Task: estimate the PBEsol+D3 result for tetragonal Ga₂AgLiS₄ [I4̄2m] (+2.4% biaxial strain in the (001) plane).
Answer: calculated energy gap 1.39 eV